Simulation summary

formula, space group, system, method, remark, "S (300 K, doping 1e+18 cm⁻³) [μV K⁻¹]", "S (300 K, doping 1e+19 cm⁻³) [μV K⁻¹]", "S (300 K, doping 1e+20 cm⁻³) [μV K⁻¹]", "S (300 K, doping 1e+21 cm⁻³) [μV K⁻¹]"
pyrite-type palladium pernitride, -, conduction electrons, r2SCAN + spin-orbit coupling, "The undoped crystal's own electrons and holes change the coefficient by 10 μV/K or more up to 10²⁰ per cm³ at 300 K, up to 10²¹ at 600 K and up to 10²¹ at 900 K, and the second set's often at heavier doping and lower temperature too. Those values, of which some even have their sign reversed, hang on the gap, and on giving electrons and holes the same relaxation time. r2SCAN usually makes a gap too narrow. HSE06 gives these bands a gap of 0.16 eV", 11, -6, -105, -41
calcium magnesium silicide, Pnma, conduction electrons, HSE06 + spin-orbit coupling, -, -513, -323, -148, -47
Ba7SrTi8O24, I4mm, hole-type charge carriers, HSE06 + spin-orbit coupling, -, 632, 435, 242, 74
Y3TaO7, C2221, holes, HSE06 + spin-orbit coupling, -, 584, 386, 198, 73